Calculated properties

compound	system	theory	remark	ΔE‡_overall, largest rise from any state to a subsequent one, desorption step included [eV]
hydroxylated α-Al2O3(0001), with 15.3 bridging OH per nm²	reaction O-H* + Al(OiPr)3 → O-Al(OiPr)2* + iPrOH (first ligand exchange), 1.37 nm² cell	r2SCAN+rVV10	this method missed its lab check on barriers; other bonds change too	1.42